Q: What does r²SCAN give for HfNbRuZn (space group #139) (shear strain of +2.25% between the [001] and [110] directions)?
A: The density of states within about 0.2 eV of the Fermi level is 0.676 states/eV per atom, the energy relative to the unstrained cell is 1.555 meV/atom and the shear stress is 1.378 GPa.